Task: estimate the binary-encounter-Bethe (BEB) theory on G0W0 levels//ωB97X-D3(BJ) result for gaseous Ti(OEt)3 (name: triethoxotitanium) (remark: not checked against measurements).
Answer: peak total electron-impact ionization cross section 27.5 Å² and electron energy at the peak of the ionization cross section 79 eV

Q: What does ωB97M-V//ωB97X-D3(BJ) give for the gas-phase dissociative electron attachment e⁻ + LaCl2(NHtBu) → LaCl(NHtBu)⁻ (rearranged) + Cl (remark: not checked against measurements)?
A: The thermochemical threshold energy at 0 K is 4.52 eV.

Q: What does r²SCAN ΔSCF on r²SCAN+rVV10 geometries give for a surface O atom (bonded to 3 Zr, and to Ti of the adsorbate; 0.8 Å below the adsorbate-free surface's top heavy atom) beside the adsorbed product of the step O-H* + TiCl4 → O-TiCl3* + HCl on hydroxylated m-ZrO<sub>2</sub>(-111) at a bridging OH coverage of 4.5 nm⁻² (at a coverage of 0.75/nm²) (remark: its lab check passed, but had no case like this; the product may have lower forms)?
A: The core-level O 1s binding energy (from the vacuum level of the adsorbate-free surface, calibrated to one measured line) is 534.87 eV, the core-level O 1s binding-energy shift (relative to the substrate's own line) is 0.21 eV, the initial-state part of the O 1s shift (relative to the substrate's own line) is 0.33 eV and the final-state (screening) part of the O 1s shift (relative to the substrate's own line) is -0.12 eV.

Q: What does hybrid DFT (HSE06) give for Cl on O's site in amorphous Ga2O3 (at an O site originally bonded to Ga at 1.90 Å, Ga at 1.90 Å, Ga at 1.98 Å) (remark: a learned potential made the glass; not checked against measurements; one site in one model; one of its charges may have a lower form)?
A: The transition level below conduction band (+1/-1) is -0.26 eV.

Q: What does rev-vdW-DF2//r²SCAN+rVV10 give for the reaction O-H* + O-TiBr3* → (O)2TiBr2* + HBr (later ligand exchange; following O-H* + TiBr4 → O-TiBr3* + HBr; the grafted Ti is bonded to one O and one OH of the surface) on amorphous SiO2 with 4.1 OH per nm² (1.45 nm² cell) (remark: not checked against measurements; one patch of a glass that a learned potential made)?
A: The reaction energy (to the separated products) is 0.44 eV, the reaction energy (to the adsorbed products, before desorption) is 0.13 eV and the desorption energy of the gaseous product is 0.32 eV.

Q: What does HSE06 on r²SCAN geometries give for an O atom (bonded to 2 Ga and 1 Zn; 3.06 Å from the defect) at interstitial H (charge -1; as a hydroxyl; nearest metals Ga at 2.5 Å, Zn at 2.6 Å, Ga at 2.7 Å, Zn at 2.7 Å and Zn at 2.9 Å) in amorphous Ga-Zn-O with Ga:Zn = 2:1 (remark: such values missed their lab check; a learned potential made the glass; metals trap two of the electrons; includes a lasting rearrangement of the glass)?
A: The quadrupole coupling C_Q of ¹⁷O is 5.07 MHz.

Task: estimate the DD-r²SCAN result for the (Sn<sub>In</sub> + N<sub>O</sub>) complex in InGaZnO<sub>4</sub> [P2/m] (cation-ordered model, In site with 6 nearest-neighbour O averaging 2.19 Å, O site with 1 Ga and 3 In nearest neighbours averaging 2.15 Å, net spin moment 1 μB for charge +1 and 0 μB for charge 0) (remark: the pair isn't bound at some charges).
Answer: transition level above valence band (+1/0) 1.64 eV and transition level below conduction band (+1/0) 2.44 eV

Q: What does harmonic transition-state theory on RPBE//rev-vdW-DF2 give for the reaction RhCp(CO)2* → Rh(cyclo[CCHCHCHCH])(CO)2* + H* on Rh(211) precovered with 7.9 NH per nm² (cell cross-section 1.78 nm^2) (remark: the barrier may be too low, as DFT didn't follow the whole path; DFT didn't follow the whole path; the saddle is mainly another motion than the bond's breaking; may be too fast, as any rise to the separated fragments isn't counted)?
A: The log10 of the reaction probability per collision from the gas (300 °C, if the layer doesn't block it) is -11.0.

Q: What does r²SCAN ΔSCF on r²SCAN+rVV10 geometries give for an O atom (bonded to C and Si; one of 2 alike) of intact adsorbed Si(OEt)4 on clean (001) face of TiSi<sub>2</sub> in the C54 structure (at a coverage of 0.64/nm²) (remark: its lab check passed, but had no case like this; the thin slab distorts; the surface is metastable, as it has a lower form)?
A: The core-level O 1s binding energy (from the Fermi level, calibrated to one measured line) is 532.04 eV.

Q: What does a collision-limit estimate on PBE0-D3(BJ) give for the gas-phase reaction Ru(C2H4)(CO)4 → Ru(CO)4 + C2H4 (remark: not checked against measurements)?
A: The log10 of an upper bound on the high-pressure rate constant in s⁻¹ (200 °C) is 5.3 and the log10 of an upper bound on the high-pressure rate constant in s⁻¹ (300 °C) is 7.6.

Task: estimate the hybrid DFT (HSE06) result for the (Te<sub>Si</sub> + Sn<sub>Si</sub>) complex in Si-I (charge +1, spin 1/2, about C3v symmetry, nucleus: Si with 4 Si at 2.35 to 2.36 Å, 5.74 Å from the atom with the most spin, mean of 3 alike) (remark: probably depends on the cell's size; the isotropic part lacks core polarization).
Answer: principal ²⁹Si hyperfine value (smallest in size) -17.8 MHz, principal ²⁹Si hyperfine value (middle in size) -18.0 MHz and principal ²⁹Si hyperfine value (largest in size) -18.6 MHz

Q: What does DFT (r2SCAN) give for the point defect Pd<sub>N</sub> in Nb<sub>4</sub>N<sub>3</sub> [I4/mmm] (lowest-energy inequivalent site) (remark: not checked against measurements)?
A: The solution energy (against bulk Pd and N2) is 6.84 eV.

Task: estimate the r²SCAN+rVV10 with HSE06 band edges result for the point defect Pd<sub>As</sub> in As<sub>2</sub>Se<sub>3</sub> [C2/m] (4i Wyckoff site, 3 Se neighbours, mean distance 2.47 Å) (remark: a charge may not be stable; less sure for a partly filled d or f shell; may be too deep; this method missed its lab check).
Answer: transition level above valence band (+1/-1) 0.39 eV and transition level below conduction band (+1/-1) 0.67 eV

Q: What does PBEsol on HSE06 geometries give for the (Zn<sub>Al</sub> + La<sub>Al</sub>) complex in alpha-Al<sub>2</sub>O<sub>3</sub> [R-3c] (charge 0, spin 1/2, about C1 symmetry, nucleus: O with 3 Al at 1.85 to 1.97 Å, with the most spin)?
A: The isotropic ¹⁷O hyperfine coupling a is -39.7 MHz, the axial ¹⁷O hyperfine coupling b (A∥ = a + 2b) is -70.8 MHz, the quadrupole coupling eQVzz/h of ¹⁷O is -5.81 MHz and the net spin on the atom (in its Voronoi cell) is 0.441 electrons.

Task: estimate the r²SCAN ΔSCF on r²SCAN+rVV10 geometries result for a surface Ru atom (bonded to 9 Ru, and to 2 C of the adsorbate; 0.1 Å above the adsorbate-free surface's top heavy atom; one of 2 alike) beside intact adsorbed HfCp2Cl2 on pristine Ru(0001) (at a coverage of 0.99/nm²) (remark: its lab check passed, but had no case like this; partly dissociated, with a bond stretched by over 18%).
Answer: core-level Ru 3d5/2 binding energy (from the Fermi level, calibrated to one measured line) 279.72 eV, core-level Ru 3d5/2 binding-energy shift (relative to the substrate's own line) -0.28 eV, initial-state part of the Ru 3d5/2 shift (relative to the substrate's own line) -0.31 eV and final-state (screening) part of the Ru 3d5/2 shift (relative to the substrate's own line) 0.03 eV

Task: estimate the hybrid DFT (HSE06) result for an O vacancy with added N near the interface of amorphous HfO2 on amorphous SiO2 (1.2 Å into the amorphous HfO2 from interface 1) (remark: one site in one model; this method missed its lab check).
Answer: isotropic N-14 hyperfine coupling of the atom with the most spin (charge state 0) 20.2 MHz

Task: estimate the RPBE result for AlAs [F-43m] (under [111] uniaxial compressive stress).
Answer: true compressive stress (at 12% compressive strain) 14.3 GPa, true compressive stress (at 14% compressive strain) 16.4 GPa, true compressive stress (at 16% compressive strain) 18.2 GPa and true compressive stress (at 18% compressive strain) 19.7 GPa

Q: What does G0W0@ωB97X-D3(BJ)//ωB97X-D3(BJ) give for gaseous Y(MeCp)3 (name: tris(methylcyclopentadienyl)yttrium) (remark: not checked against measurements)?
A: The binding energy of occupied level 7 (counted from the highest, with levels of like energy grouped) is 13.0 eV, the binding energy of occupied level 8 (counted from the highest, with levels of like energy grouped) is 13.1 eV, the binding energy of occupied level 9 (counted from the highest, with levels of like energy grouped) is 13.3 eV, the binding energy of occupied level 10 (counted from the highest, with levels of like energy grouped) is 14.5 eV, the binding energy of occupied level 11 (counted from the highest, with levels of like energy grouped) is 16.4 eV and the binding energy of occupied level 12 (counted from the highest, with levels of like energy grouped) is 17.2 eV.

Task: estimate the r²SCAN+rVV10 result for the reaction Si-O + HF → Si-F + H-O of one molecule with one Si-O bond in amorphous Na2Si2O5 (at one 1.61 Å bond picked as typical, with the attacked Si bonded to 4 O, and the leaving O to 2 Si at an angle of 162° to the bond, in the product) (remark: a learned potential made the glass; other bonds change too).
Answer: Bader charge of the attacked Si 3.25 e, Bader charge of the leaving O -1.50 e, Bader charge of the molecule's F -0.87 e and Bader charge of the transferred H 0.67 e

Task: estimate the r²SCAN molecular dynamics result for the recoil ejection of N from the surface of free monolayer of h-BN (kick 25° from the outward normal at a random open azimuth to the N atom, which has 3 N-B bonds to the surface and is outermost, 4.06 nm² cell at 0 K) (remark: from the kinematics of one elastic head-on hit from behind, so not a sputtering threshold).
Answer: minimum He ion energy to give the threshold recoil 29.2 eV, minimum Ne ion energy to give the threshold recoil 20.8 eV, minimum Ar ion energy to give the threshold recoil 26.2 eV, minimum Kr ion energy to give the threshold recoil 41.1 eV, minimum Xe ion energy to give the threshold recoil 57.9 eV and minimum electron energy to give the threshold recoil 116 keV

Task: estimate the DFT (PBEsol) result for the band of the up-and-down vibration of H bonded to three Mo (mixed with the in-plane vibration of H bonded to three Mo; one mode per cell) at the reacting site before the step C5H5* + H* → CpH (earlier: CpH dissociates at a bond to H) on bare Mo(110) surface (supercell cross-section 1.1 nm²) (remark: such values missed their lab check in r2SCAN+rVV10).
Answer: harmonic wavenumber 1150 cm-1

Task: estimate the DD-PBE0 result for oxygen vacancy in amorphous In–Ga–Sn–O (In:Ga:Sn = 1:1:1) (site-averaged) (remark: a learned potential made the glass; not checked against measurements; some of its traps are shallow in r2SCAN, and may ionise in a larger cell).
Answer: transition level below conduction band (+2/0) -0.01 eV, transition level below conduction band (+2/0, after any downhill hop at each charge) -0.03 eV and transition level below conduction band (+2/0, with both charges kept at one site) 0.15 eV

Task: estimate the HSE06 on r²SCAN geometries result for an In atom (bonded to 5 O; 3.46 Å from the defect) at an O vacancy (charge 0; the missing O was bonded to 4 In; nearest metals In at 1.8 Å, In at 2.1 Å, In at 2.2 Å, In at 2.8 Å and In at 3.5 Å) in amorphous In-Ga-Zn-O (In:Ga:Zn = 4:1:1) (remark: such values missed their lab check, which had only other elements; a learned potential made the glass; includes a lasting rearrangement of the glass).
Answer: quadrupole coupling C_Q of ¹¹⁵In 328 MHz

Task: estimate the hybrid DFT (HSE06) result for the (Ga<sub>Ti</sub> + Al<sub>Ti</sub>) complex in rutile TiO<sub>2</sub> [P4<sub>2</sub>/mnm] (charge -1, spin 1/2, about C1 symmetry, nucleus: O with 1 Al at 1.96 Å, 1 Ga at 2.06 Å and 1 Ti at 2.19 Å, with the most spin) (remark: this charge is never the stable one).
Answer: isotropic ¹⁷O hyperfine coupling a -53.9 MHz, axial ¹⁷O hyperfine coupling b (A∥ = a + 2b) -132 MHz, quadrupole coupling eQVzz/h of ¹⁷O -14.1 MHz, field-gradient asymmetry η 0.03, net spin on the atom (in its Voronoi cell) 0.893 electrons and net s spin on the atom (in its PAW sphere) 0.013 electrons